According to HISS, Pt on the Co site (Pt_Co) in AlFeCo2 (Fm-3m) (1 out of 16) has a total magnetic moment per cell of 43.94 μB and a highest spin magnetic moment among all atomic sites of 3.308 μB.